Calculated properties

compound & symmetry & case & method & remark & result \\
\hline
substitutional Hf on the B site (Hf_B) in freestanding monolayer h-BN & - & - & dielectric-dependent range-separated hybrid r2SCAN & the conduction band edge is a weakly bound state; such values missed their lab check & (+/0) thermodynamic transition level below the conduction band edge 4.66 eV \\
O at an interstitial site in amorphous In-Ga oxide (In:Ga = 2:1 at. ratio) & - & site hosting a peroxide anion at net defect charge 0, cation–O distances 2.07 Å (Ga), 2.31 and 2.55 Å (both In) for one atom, 2.14 and 2.19 Å (both In) for the other & HISS & a learned potential made the glass; not checked against measurements, and a related check on crystals missed; a single hole may be bound too weakly; one site in one model & (0/−) thermodynamic transition level below the conduction band edge 0.66 eV \\
F-for-O substitution in amorphous In-Ga oxide with 1 In to every 5 Ga & - & mean value over the sites & HSE06 hybrid DFT & a learned potential made the glass; not checked against measurements; some of its traps are shallow in r2SCAN, and may ionise in a larger cell & (+/−) thermodynamic transition level below the conduction band edge -0.44 eV \\
O interstitial in amorphous In-Ga-Zn-O (In:Ga:Zn = 1:3:2) & - & at a site where it rests at charge 0 as a peroxide ion, with O bonded to Ga at 1.94 Å, Ga at 2.12 Å, and O bonded to Zn at 2.02 Å, Ga at 2.16 Å, Zn at 2.19 Å & HSE06 (relaxed in HSE06) & a learned potential made the glass; not checked against measurements, and a related check on crystals missed; the RPA puts such levels lower in energy; one site in one model & (0/2−) thermodynamic transition level below the conduction band edge 1.74 eV \\
O$_2$ as a molecular interstitial in an amorphous oxide with cation composition Ga:Zn = 1:2 & - & at a void-side site where it stays a triplet O$_2$ at charge 0, held by O–Zn bonds of 2.46 Å and 2.36 Å & DD-PBE0 & a learned potential made the glass; not checked against measurements, and a related check on crystals missed; one site in one model & (0/2−) thermodynamic transition level below the conduction band edge 1.45 eV; (0/−) thermodynamic transition level below the conduction band edge 1.72 eV; (−/2−) thermodynamic transition level below the conduction band edge 1.17 eV \\
molybdenite (MoS$_2$) & P6$_3$/mmc & gold substituting for molybdenum & DD-RSH-CAM & spin-orbit coupling matters here, and is left out; less sure for a partly filled d or f shell; a charge may not be stable; a lower state may be missing & (−/2−) thermodynamic transition level below the conduction band edge 0.12 eV \\
an interstitial O2 molecule in amorphous In-Ga-Zn oxide (In:Ga:Zn = 2:1:3) & - & mean over sites beside voids & r2SCAN meta-GGA & a learned potential made the glass; not checked against measurements, and a related check on crystals missed & (0/2−) thermodynamic transition level below the conduction band edge 0.39 eV; (0/−) thermodynamic transition level below the conduction band edge 0.38 eV \\
Cl on O's site in amorphous In-Zn oxide (In:Zn = 2:1) & - & at an O site originally bonded to Zn at 1.87 Å, In at 2.04 Å, Zn at 2.05 Å & DD-PBE0 & a learned potential made the glass; not checked against measurements; one site in one model; one of its charges may have a lower form; includes a lasting rearrangement of the glass & (+/−) thermodynamic transition level below the conduction band edge -0.69 eV \\